First-principles data

1. Eu1 Mn1 O1 S1 (P63mc): r²SCAN E_f -2.19 eV atom⁻¹
2. Am1 Hf1 K1 O6 Zr1 (Cm): r²SCAN E_f -3.30 eV atom⁻¹